Simulation summary

Within rVV10, Al5BN6 (space group P-62m, no. 189) (remark: doubtful: the cell and its end members may not have kept one structure) is found to have an energy of mixing from BN and AlN in the P-6m2 structure of 123.1 meV/atom.